First-principles data

Within Stillinger-Weber (force field), Cd4Hg6SSe4Te5 (Pm) is found to have a mean atomic volume of 30.4 Å^3/atom.
B2 AlPt (Pm-3m) was studied in SOGGA, where its mean atomic volume equals 14.2 Å^3/atom.